Calculated properties

crystal & space group & system & functional & result & lab value \\
\hline
RhKO3 & Pm-3m & j: 0.2, double counting: following, kelvin: 600 & PBEsol+DMFT at 600 K with J = 0.2 eV, paramagnetic & charge gap of the paramagnetic DMFT solution 0.0 eV; m*/m_band (DMFT) 1.2; DMFT Sommerfeld coefficient per mole of formula units 25.6 mJ/(mol K²); largest long-time local moment (z component, paramagnetic DMFT) 0.4 Bohr magnetons; largest unscreened (instantaneous) local moment along one axis within DMFT 1.43 Bohr magnetons & - \\
B2 RhGd & - & - & GGA-PBE & maximum on-site magnetic moment 6.96 Bohr magnetons; μ0M 0.00 T; Fermi-level spin polarization magnitude 0.0 %; FM stabilisation energy against the most favourable competing order -1 meV per magnetic atom & RhGd (phase not stated): saturation moment per atom 3.3 μB (4.2 K) \\
FeCsGeO4 & F-43m & - & r2SCAN+U+rVV10 & theoretical energy gap 3.5 eV & - \\
LuO3H3 & Pm & - & r2SCAN+D4 & E_exf per unit area 47.0 meV/Å² & - \\
NiSrBN & P4/nmm & - & GGA-PBE & magnetic moment per atom 0.0 μ_B/atom & - \\
TaRbF6 & R-3 & - & r²SCAN & theoretical density 4.86 g/cm^3; decomposition energy ΔEd (compound minus competing phases) -58 meV atom⁻¹; atomization energy per atom 5.27 eV per atom & - \\
KIF4 & I4/mcm & - & r2SCAN+rVV10 & theoretical density 3.64 g/cm^3; decomposition energy ΔEd (compound minus competing phases) 10 meV atom⁻¹; atomization energy per atom 3.07 eV per atom & - \\
LaLiS2 & P212121 & - & r²SCAN & theoretical energy gap 2.6 eV & - \\